DFT results

Task: estimate the r²SCAN result for Zn-doped rocksalt Al0.75Sc0.25N with 6.25% cation substitution and charge-compensating vacancies on 2.08% of the nitrogen sites (σ = 0, single SQS configuration, Al33Sc12Zn3N47) (remark: not checked against measurements).
Answer: a 4.195 Å

Q: What does r²SCAN give for substitutional Ru on the Ir site at the Σ3 (112)[1-10] symmetric tilt grain boundary of CsCl-type IrAl (on an Ir site at a distance of 1.4 Å from the grain boundary plane, 1 solute atom per 0.88 nm² of boundary) (remark: not checked against measurements)?
A: The segregation energy from substitutional solution in the IrAl bulk (negative when the solute is bound) is 0.36 eV.

Q: What does rev-vdW-DF2//r2SCAN+rVV10 give for the etch step HCl(g) → Cl (on 3 Y) + H (on 1 O) (HCl splitting its H-Cl bond, starting over Y and O) on pristine bixbyite Y2O3(111) (periodic slab with a lateral area of 1.94 nm²) (remark: not checked against measurements)?
A: The product energy relative to the separated reactants is -3.22 eV.

Q: What does r2SCAN+rVV10 give for the etch step (*NH)2(*O)SiF + H2O(g) → (*NH)(*O)SiF(OH) + *NH2 (H2O breaking the Si-N back bond) on amorphous Si2N2O with NH2, OH and NH surface densities of 1.7, 3.4 and 3.4 nm⁻², respectively (at the Si initially coordinated to one F (1.59 Å), one O (1.64 Å) and two N (1.69, 1.71 Å), cleavage of its 1.71 Å bond, 1.18 nm² surface cell) (remark: its edge-sharing tetrahedra may be unusually reactive; one patch of a glass that a learned potential made; one site of one small amorphous model; the surface is metastable, as it has a lower form)?
A: The ΔZPE_rxn (separated reactants → product) is 0.11 eV.

Task: estimate the DD-RSH-CAM result for a phosphorus atom occupying an aluminum lattice site (P_Al) in ScAl7N8 (Cm, no. 8) (chemically ordered alloy, 2a site, 4 N neighbors, mean bond length 1.91 Å).
Answer: upper limit of the stable charge-state range 2 e

Q: What does B2GP-PLYP-D3(BJ)//ωB97X-D3(BJ) give for the gas-phase dissociative ionization e⁻ + ZnCpCl → ZnCl⁺ + Cp + 2 e⁻ (remark: not checked against measurements)?
A: The thermodynamic threshold energy at 0 K is 11.84 eV.

Task: estimate the r2SCAN+rVV10 result for Si(111), with one H on each top Si atom, after adsorbing 1.7 HCl per nm² (1.15 nm² cell) (remark: a rebuilt layer, which a real surface needn't reach; from a provisional projection).
Answer: average ICOHP of the intact Si–Si back bonds before surface modification, for a lifted surface Si that binds 1 added H -5.55 eV and ICOHP averaged over the remaining back bonds to Si after the modification step, for a lifted surface Si bonded to 1 of the added H atoms -5.53 eV

Task: estimate the rev-vdW-DF2 result for C on S's site beside C on S's site in the same plane in free-standing monolayer 2H-MoS2.
Answer: stable charge state at midgap Fermi level 0.00 e

Task: estimate the r2SCAN-D4//ωB97X-D3(BJ) result for the gas-phase oxidative addition of HI to Co(CO)2(NO) to form CoHI(CO)2(NO) (remark: the same calculation in ωB97M-V missed its lab check on transition metals' reaction enthalpies; spin-contaminated; the path may end in a higher isomer of the product).
Answer: molar reaction enthalpy ΔrH at T = 298 K -89.3 kJ/mol

Q: What does r2SCAN+rVV10//rev-vdW-DF2 give for CH4/MoSi2(10-11) (hexagonal phase, Si termination) (remark: the same calculation in rev-vdW-DF2 missed its lab check on binding energies)?
A: The adsorption Gibbs free energy ΔG_ads(T, p) at T = 200 °C and p = 10 Pa, harmonic approximation is 0.65 eV, the adsorption Gibbs free energy ΔG_ads(T, p) at T = 300 °C and p = 10 Pa, harmonic approximation is 0.80 eV and the adsorption Gibbs free energy ΔG_ads(T, p) at T = 400 °C and p = 10 Pa, harmonic approximation is 0.95 eV.

Q: What does HSE06 on r2SCAN geometries give for the recoil ejection of GeH2 from the surface of H-terminated Si0.5Ge0.5(100)-(2×1) (one H per dimer atom) after addition of 1.6 HF per nm² (kick along the outward normal to the group GeH2 as a whole, which has 1 Ge-Ge and 1 Ge-Si bonds to the surface and whose Ge lies 1.34 Å below the highest atom, 1.22 nm² cell at 0 K) (remark: not checked against measurements)?
A: The frozen-geometry removal energy E_rem of neutral GeH2 is 4.31 eV.

Q: What does LAK on r2SCAN geometries give for an In atom (bonded to 5 O at 2.05 to 2.18 Å) in a-InGaZnO (In:Ga:Zn = 1:1:2) (pristine, quenched model 2) (remark: such values missed their lab check, which had only other elements; a learned potential made the glass)?
A: The indium-115 quadrupolar coupling C_Q is 327 MHz.

Task: estimate the r²SCAN result for scandium-doped wurtzite GaN (50% of cation sites) (biaxially strained (+1%) (0001) film, single Ga24Sc24N48 SQS, coherent polarization reversal through the layered hexagonal phase) (remark: the same calculation in r2SCAN+rVV10 missed its lab check; real films switch at far lower fields).
Answer: intrinsic coercive field from the maximum slope of the switching path, forward 13.7 MV/cm and intrinsic Ec from the steepest slope of the path (backward) 13.4 MV/cm

Task: estimate the r2SCAN+rVV10 result for polar orthorhombic Hf0.5Zr0.5O2 whose cation sites are 12.5% Y and 6.25% Ce, with 3.12% of the O sites vacant to compensate (cell and ions relaxed to zero stress, single Hf13Zr13Y4Ce2O62 SQS cell, single-domain state, 1 along the long axis, 3 along P measured from the fluorite phase) (remark: not checked against measurements; the polar phase is strongly distorted; a more distorted form of the stress-free polar phase is lower; functionals disagree widely).
Answer: piezoelectric tensor component e33 -0.57 C m⁻²

Q: What does HSE06 (relaxed in HSE06) give for nitrogen substituting for oxygen in amorphous indium gallium oxide with In:Ga = 1:1 (at an O site originally bonded to Ga at 1.82 Å, In at 2.03 Å, Ga at 2.11 Å, Fermi level at the conduction band minimum, against ½N2 and ½O2) (remark: a learned potential made the glass; not checked against measurements, and a related check on crystals missed; one site in one model)?
A: The E_form, charge state +1 is 5.12 eV.

Task: estimate the ωB97M-V//ωB97X-D3(BJ) result for the gas-phase dissociation Si(NH2)(NMe2)2⁻ → Si(NMe2)2 + NH2⁻ (remark: not checked against measurements).
Answer: dissociation energy (T = 0 K) 2.79 eV

Task: estimate the r2SCAN+rVV10 result for the etch reaction Ru(s) + 2 Hhfac(g) → Ru(hfac)2(g) + H2(g) of Ru (bulk) (P63/mmc).
Answer: overall reaction energy per atom removed 2.02 eV

Q: What does r2SCAN+rVV10 give for the reaction Hf-N + NH3 → Hf-NH2 + H-N of one molecule with one Hf-N bond in amorphous Hf2Si2O5N2 (at one 2.06 Å bond picked for a low transition state, with the attacked Hf bonded to 3 O and 2 N, and the leaving N to 4 Hf at angles of 94°, 103° and 136° to the bond) (remark: not checked against measurements; a learned potential made the glass; the search is unsure in glasses with a metal)?
A: The reactant complex energy with respect to the isolated molecule and the empty glass is -1.48 eV.

Task: estimate the r²SCAN result for the recoil ejection of CH from the surface of diamond(111), with one H on each top C atom (kick along the outward normal to the group CH as a whole, which has 3 C-C bonds to the surface and whose C lies 1.10 Å below the highest atom, 0.88 nm² cell at 0 K) (remark: Bader's method divides the host's own bonds unreliably).
Answer: atoms-in-molecules (AIM) charge on the kicked C before the impulse -0.01 e and avg. Bader charge (bonded C neighbors, pre-kick) 0.02 e

Q: What does r2SCAN with HSE06 band edges give for a hafnium atom occupying a silicon lattice site (Hf_Si) in 4H-silicon carbide (site 2a, first coordination shell 4 × C, average site–C distance 1.88 Å)?
A: The only stable charge state is 0.00 e.

Q: What does transition-state theory on HSE06-D3(BJ)//r2SCAN+rVV10 give for the reaction [C2H3O2]* + Hf(OtBu)4 → OtBu* + [C2H3O2]Hf(OtBu)3* (Hf(OtBu)4 = tetrakis(tert-butoxo)hafnium) at a full inhibitor layer of acetic acid (bound by AcOH + OH* → C2H3O2* + H2O; 6.7 per nm²) on a-HfO2 with an OH site density of 6.7 sites/nm² (1.19 nm² slab cell, gas phase at 10 Pa) (remark: not checked against measurements; crowded by its periodic images; from a constrained structure, not a true saddle; one patch of a glass that a learned potential made; other bonds change too; the product can fall back, so it assumes a further step that takes 1 s; with estimated vibrations)?
A: The lg(r_net / s⁻¹) per site, competing pathways excluded, T = 150 °C is -31.6, the lg(r_net / s⁻¹) per site, competing pathways excluded, T = 250 °C is -29.6 and the lg(r_net / s⁻¹) per site, competing pathways excluded, T = 350 °C is -28.3.

Q: What does r²SCAN give for an O atom (bonded to 4 In; 3.10 Å from the defect) at an O vacancy (charge +2; the missing O was bonded to 4 In; nearest metals In at 2.3 Å, In at 2.3 Å, In at 2.3 Å, In at 2.5 Å and In at 3.3 Å) in amorphous In-Zn oxide (In:Zn = 1:1) (remark: such values missed their lab check; a learned potential made the glass; the structure isn't a minimum in HSE06; includes a lasting rearrangement of the glass)?
A: The C_Q(¹⁷O) is -1.26 MHz and the asymmetry ηQ of the quadrupole coupling tensor is 0.22.

Q: What does CCSD(T)//ωB97X-D3(BJ) give for electron-impact dissociative attachment of CrOF gas forming CrO and F⁻ (remark: not checked against measurements; some of this molecule's thresholds have a large triples correction)?
A: The thermodynamic threshold energy at 0 K is 2.49 eV.

Q: What does r²SCAN give for a Zn atom (bonded to 4 O; 3.68 Å from the defect) at an O vacancy holding two H (charge +2; as one H on metal and a hydroxyl; the missing O was bonded to 4 In; nearest metals In at 2.0 Å, In at 2.3 Å, In at 2.4 Å, In at 2.7 Å and In at 3.6 Å) in a-InGaZnO (In:Ga:Zn = 2:1:1) (remark: not checked against measurements; a learned potential made the glass; without the cell's charged background, about 0.2 eV higher per unit of positive charge; with the core hole its sign may differ)?
A: The Zn 1s XPS binding energy shift (initial-state approximation) referenced to the mean of all Zn sites in the defect-free film is 0.30 eV and the Zn 1s binding energy shift in the initial-state approximation, relative to the same atom without the defect is 0.22 eV.

Q: What does ωB97X-D3(BJ) give for gaseous CaH2⁺ (doublet, rearranged, cation of: calcium dihydride)?
A: The shortest Ca–H distance is 2.829 Å and the H–Ca–H interatomic angle is 15 degrees.

Task: estimate the PBE0-D3(BJ) on r2SCAN+rVV10 geometries result for the reaction Si-N + HCl → Si-Cl + H-N of one molecule with one Si-N bond in amorphous Si36N22C28H54 (SiCN:H, [H] = 39 at.%) (one representative 1.77 Å bond, attacked Si coordinated by 1 N and 3 C, leaving N by 3 Si at 113° and 119° to that bond) (remark: not checked against measurements; the glass is a bond-switching model).
Answer: reactant complex energy with respect to the isolated molecule and the empty glass -0.41 eV

Q: What does HSE06+rVV10 on r2SCAN+rVV10 geometries give for one Y atom on free-standing pristine monolayer 1H-MoTe2 (remark: not checked against measurements; assumes that the spin changes freely)?
A: The cross-layer diffusion barrier from the global-minimum site is 2.17 eV.

Q: What does HSE06+D3(BJ)//r2SCAN+rVV10 give for Sb2 cluster adsorbed on clean alpha-Al2O3(0001) (adsorbed without reacting with the surface) (remark: the same calculation in r2SCAN+rVV10 missed its lab check; the heaped form may be barely stable, or a saddle; the flat form isn't level)?
A: The energy of the heaped or upright form less the flat-lying form is 1.06 eV.

Task: estimate the RPBE result for tungsten cluster (n = 3) on a bare theta-phase TaN(0001) substrate with an tantalum-terminated surface (most stable configuration found, no reaction with the surface) (remark: the same calculation in r2SCAN+rVV10 missed its lab check).
Answer: average adatom–adatom binding energy per atom of the cluster, isolated-adatom reference (positive = attractive) 0.47 eV, reaction energy for cluster(N) → cluster(N−1) + isolated adatom, all adsorbed 0.58 eV, formation energy per atom relative to the bulk metal 1.20 eV and per-atom atomization energy of the supported cluster, to free atoms and the bare surface 6.46 eV

Task: estimate the r²SCAN result for a Zn atom (bonded to 4 O; 3.08 Å from the defect) at an O vacancy holding two H (charge 0; as two H on metals; the missing O was bonded to 1 Ga and 3 Zn; nearest metals Zn at 1.6 Å, Ga at 1.9 Å, Zn at 1.9 Å, Zn at 3.0 Å and Zn at 3.2 Å) in amorphous Ga-Zn oxide (Ga:Zn = 1:2) (remark: not checked against measurements; a learned potential made the glass; with the core hole its sign may differ).
Answer: Zn 1s XPS binding energy shift (initial-state approximation) referenced to the mean of all Zn sites in the defect-free film 0.02 eV and Zn 1s binding energy shift in the initial-state approximation, relative to the same atom without the defect 0.16 eV

Q: What does PBE0-D3(BJ)//ωB97X-D3(BJ) give for the gas-phase dissociative electron attachment e⁻ + Rh(OMe)3 → Rh(OMe)2⁻ (rearranged) + OCH3 (remark: not checked against measurements)?
A: The thermodynamic threshold energy at 0 K is 0.45 eV.

Q: What does one-shot HSE06 on r2SCAN+rVV10 orbitals and geometries give for a free-standing wurtzite (P6_3mc) GaN(11-20) slab with 10 cation layers (-2% equibiaxial strain, adsorbate-free) (remark: this method missed its lab check; the k-mesh can miss a band edge)?
A: The ionisation potential from the bulk valence band maximum averaged over the two faces is 6.52 eV.